Calculated properties

With r2SCAN+rVV10, we obtain for monoclinic Ga2OF2 (No. 15) a density ρ of 4.19 g/cm^3, an energy above the convex hull of competing phases of 165 meV per atom and a cohesive energy E_c of 4.26 eV atom⁻¹.
With DFT (r2SCAN), we obtain for hexagonal ThMgGa (No. 189) a density ρ of 7.48 g/cm^3, an energy above the convex hull of competing phases of 48 meV per atom, a cohesive energy E_c of 3.89 eV atom⁻¹ and a density of states at the Fermi level of 0.78 per eV per atom.
Calculations on tetragonal ScAlGeH (No. 129) with DFT (r2SCAN) yield a density ρ of 4.33 g/cm^3, an energy above the convex hull of competing phases of 133 meV per atom, a cohesive energy E_c of 3.85 eV atom⁻¹ and a density of states at the Fermi level of 0.45 per eV per atom.
With DFT (r2SCAN), we obtain for Hf4PdAg (P4/mmm) a density ρ of 12.93 g/cm^3, an energy above the convex hull of competing phases of 2 meV per atom, a cohesive energy E_c of 5.71 eV atom⁻¹ and a density of states at the Fermi level of 0.60 per eV per atom.